surface reaction CH₂C(C)CC_ads → CH₂CCC_ads + C_ads over Ru(0001) / optB88-vdW//rev-vdW-DF2 (remark: the same calculation in rev-vdW-DF2 missed its lab check) / intrinsic activation energy of the surface step, from the adsorbed reactant 1.22 eV
the reaction CO* → C* + O* on Mo(110) precovered with 12.5 CO per nm², 1.12 nm² cell / r²SCAN+rVV10//rev-vdW-DF2 (remark: the same calculation in rev-vdW-DF2 missed its lab check on clean surfaces' barriers; the barrier may be too high, as the path starts above the reactants' lowest state) / intrinsic activation energy of the surface step, from the adsorbed reactant 1.74 eV / reverse Ea relative to isolated adsorbed products 2.81 eV / TS energy vs. gas-phase reactant 0.18 eV / difference in gas-referenced transition-state energy between the covered and clean surfaces (covered − clean) 1.44 eV